{"formula": "glassy HfAl₂O₅", "case": "reaction Al-O + HCl → Al-Cl + H-O of one molecule with one Al-O bond, at one 1.8 Å bond picked for a low transition state and for a low product, with the attacked Al bonded to 4 O, and the leaving O to 3 Al at angles of 120° and 131° to the bond, before the molecule comes", "xc": "r²SCAN+rVV10", "remark": "a learned potential made the glass", "Bader charge of the attacked Al [e]": 2.50, "Bader charge of the leaving O [e]": -1.67}
{"formula": "glassy Al₃O₃N", "case": "reaction Al-O + H2 → Al-H + H-O of one molecule with one Al-O bond, at one 1.79 Å bond picked as typical, with the attacked Al bonded to 2 O and 2 N, and the leaving O to 3 Al at angles of 119° and 139° to the bond, in the product", "xc": "r²SCAN+rVV10", "remark": "a learned potential made the glass; other bonds change too; the attacked bond doesn't fully break", "Bader charge of the attacked Al [e]": 2.43, "Bader charge of the leaving O [e]": -1.55, "Bader charge of the molecule's attacking H [e]": -0.80, "Bader charge of the transferred H [e]": 0.64}